compound; case; theory; remark; result
amorphous In-Zn oxide (In:Zn = 1:5); "Zn atom (bonded to 4 O; 2.90 Å from the defect) at an O vacancy holding two H (charge +2; as one H on metal and a hydroxyl; the missing O was bonded to 4 Zn; nearest metals Zn at 1.7 Å, Zn at 2.0 Å, Zn at 2.2 Å, Zn at 2.6 Å and In at 3.1 Å)"; HSE06 on r²SCAN geometries; "such values missed their lab check; a learned potential made the glass; includes a lasting rearrangement of the glass"; quadrupole coupling C_Q of ⁶⁷Zn 31.5 MHz
amorphous Ga-Zn oxide (Ga:Zn = 1:5); "Zn atom (bonded to 4 O; 2.31 Å from the defect) at interstitial H (charge -1; as a hydroxyl; nearest metals Zn at 2.2 Å, Zn at 2.3 Å, Zn at 2.3 Å, Zn at 2.4 Å and Zn at 2.5 Å)"; HSE06 on r²SCAN geometries; "such values missed their lab check; a learned potential made the glass; it may ionize in a larger cell; metals trap two of the electrons, and in HSE06 such forms are almost never as stable as charge +1"; quadrupole coupling C_Q of ⁶⁷Zn -21.3 MHz
amorphous gallium-zinc oxide (1:2 Ga:Zn); Zn atom (bonded to 4 O at 1.90 to 2.02 Å), defect-free quenched configuration #4; LAK on r²SCAN geometries; "such values missed their lab check; a learned potential made the glass"; quadrupole coupling C_Q of ⁶⁷Zn 28.6 MHz
amorphous InGaZnO_x (In/Ga/Zn molar ratio 2/1/3); "Zn atom (bonded to 5 O; 2.44 Å from the defect) at interstitial H (charge -1; as a hydroxyl; nearest metals Zn at 2.4 Å, Ga at 2.4 Å, Zn at 2.4 Å, Zn at 2.7 Å and Ga at 3.1 Å)"; DFT (r2SCAN); "such values missed their lab check; a learned potential made the glass; it may ionize in a larger cell; metals trap two of the electrons, and in HSE06 such forms are almost never as stable as charge +1"; "quadrupole coupling C_Q of ⁶⁷Zn -9.7 MHz; field-gradient asymmetry η 0.87"